We ran HSE06 on Ti$_\text{Lu}$ in scheelite-type LuO$_{4}$V (substitution level 1/4) and found that its calculated HOMO-LUMO gap is 2.261 eV, its total magnetization of the cell is 1 Bohr magnetons and its max. atomic spin moment m$_{s}$ is 0.772 Bohr magnetons.
When neutral Va$_\text{Li}$ (site 5 of 5) in monoclinic F$_{6}$Li$_{3}$V (60 atoms per supercell) is calculated with HISS, the calculated HOMO-LUMO gap is 0.545 eV, the total magnetization of the cell is 11 Bohr magnetons and the max. atomic spin moment m$_{s}$ is 1.647 Bohr magnetons.